DFT results

At the HSE06 ΔSCF on r2SCAN geometries level, a Ga atom (neighbours O at 1.82, 1.86 and 1.94 Å; H at 1.62 Å; nearest metal Ga at 2.94 Å; 1.62 Å from the defect) at interstitial H (charge -1; as H on metal; nearest metals Ga at 1.6 Å, Zn at 1.8 Å, Ga at 3.0 Å, Zn at 3.2 Å and Ga at 3.3 Å) in low-density amorphous InGaZnO$_{4}$ (5.24 g/cm³) (remark: not checked against measurements; a learned potential made the glass; usually not the lowest form at this charge; without the cell's charged background, about 0.2 eV higher per unit of positive charge) shows a Ga 2p XPS binding energy shift vs. the mean over Ga atoms in the defect-free film of 0.00 eV.
At the PBE0-D4//rev-vdW-DF2 level, solid Si2H6O (SMILES [SiH3]O[SiH3]) (molecular solid, SG P212121, 4 f.u./primitive cell) (remark: the same calculation in rev-vdW-DF2 missed its lab check on differences between like compounds) shows a sublimation energy excluding zero-point and thermal contributions of 47.5 kJ mol⁻¹, a ΔH$_{sub}$(298 K) of 41.6 kJ mol⁻¹ and a van der Waals (D4) contribution to the static-lattice sublimation energy of 46.3 kJ mol⁻¹.